{"compound": "α-cristobalite SiO2(101) with 4.9 single silanols per nm²", "system": "band of the antisymmetric N-C stretch of CH3 bonded to N (mixed with the rock of CH3 bonded to N; the 3rd highest in wavenumber of 3 such; one mode per cell) at the reacting site after the step Hf-O-H* + SiH(NMe2)3 → Hf-O-SiH(NMe2)2* + HNMe2 (earlier: HfCl4 binds at O-H and loses Cl as HCl, then H2O replaces the grafted group's Cl with OH, releasing HCl (three times)), 1.6 nm² cell", "method": "DFT-PBEsol", "remark": "not checked against measurements; the product may have lower forms; rough, from few k-points", "IR band intensity per simulation cell (sum over both field directions parallel to the surface) [km/mol]": 2.0}